Calculated properties

the aqueous oxidation of the Ge-Si bond of Ge(OH)F2-SiH3 (a cluster model of SiGe) by peracetic acid, 3 further explicit waters, etchant at 1 mol/L, multistep oxidation by ωB97M-V/SMD//B3LYP-D4 (remark: this method missed its lab check) => Gibbs energy change ΔG for forming the prereaction complex from the separated reactants at 25 °C 18.9 kJ mol⁻¹, Gibbs energy of the first intermediate relative to the separated reactants (with the bond broken and nothing in its place, 25 °C) -14.2 kJ/mol, relative Gibbs energy of TS2 (2 H transfers, 25 °C, separated reactants = 0) -12.4 kJ mol⁻¹, relative Gibbs free energy of intermediate 2 at 25 °C (bond broken and not replaced, separated reactants = 0) -37.1 kJ mol⁻¹, Gibbs energy of the third transition state relative to the separated reactants (2 Ge-O bonds form, O-O breaks and H transfer, 25 °C) 28.5 kJ/mol, relative free energy of the product complex (PC) at 25 °C, with the sum of the isolated reactants set to zero -426.3 kJ mol⁻¹